{"compound": "orthorhombic SrCa₄Rh₂", "space_group": "Ima2", "method": "DFT (r2SCAN)", "plasma frequency ωp [eV]": 2.83, "√⟨v_F²⟩ [×10⁵ m/s]": 4.27, "ρ0 × λ [×10⁻¹⁶ Ω m²]": 27.6, "minimum plasma frequency [eV]": 2.42, "maximum plasma frequency [eV]": 3.31, "ρ × λ (best axis) [×10⁻¹⁶ Ω m²]": 20.2}
{"compound": "orthorhombic ErNiSi₂", "space_group": "Cmcm", "method": "DFT (r2SCAN)", "interband contribution to ε2 at 0.5 eV": 45, "interband contribution to ε2 at 0.75 eV": 24, "interband contribution to ε2 at 1 eV": 17, "interband contribution to ε2 at 1.25 eV": 15, "interband contribution to ε2 at 1.5 eV": 16, "interband contribution to ε2 at 2 eV": 17}
{"compound": "orthorhombic TlHg₃As₂Cl₃", "space_group": "Pbcm", "method": "r2SCAN+rVV10", "EFG Vzz (Tl) [×10²¹ V/m²]": -4.71, "EFG asymmetry parameter η at the Tl site": 0.49, "EFG Vzz (As) [×10²¹ V/m²]": 12.3, "EFG asymmetry parameter η at the As site": 0.13, "As quadrupolar coupling constant CQ (absolute value) [MHz]": 92.7, "frequency of the uppermost As NQR line [MHz]": 46.5}
{"compound": "trigonal Ce₂PO₂", "space_group": "P3̄m1", "method": "DFT (r2SCAN)", "DOS(EF) [per eV per atom]": 1.06}